First-principles data

## AlNi2W in P4/mmm
PBEsol results
density of states within about 0.2 eV of the Fermi level: 0.882 states/eV per atom
mean Fermi velocity: 3.559 10⁵ m/s
shear modulus (Hill average): 95.32 GPa
Young's modulus (Hill average): 250.2 GPa
elastic constant C11: 343.6 GPa
elastic constant C12: 146.9 GPa

## Zn4AgIrSi2 in P-6m2
mBEEF results
volume: 15.2 Å³/atom

## InAgZnCa in F-43m, at the lattice parameters of CaAuAgIn
PBEsol results
density of states within about 0.2 eV of the Fermi level: 0.337 states/eV per atom
mean Fermi velocity: 8.840 10⁵ m/s

## Sr2SeH2 in I4/mmm
HSE06 results
volume: 20.2 Å³/atom

## Sr3S2Se in P-3m1
LDA results
elastic Debye temperature: 318.7 K

## AgTiSc in P4/nmm
r²SCAN results
calculated band gap: 0.00 eV

## Rb2AgRhH6 in P-3m1
PBEsol+DMFT results
calculated band gap: 2.22 eV

## ordered YAl0.5In0.5O3 in Cm
HSE06 results
shortest distance from O to its first shell of neighbours: 1.845 Å
longest distance from O to its first shell of neighbours: 2.314 Å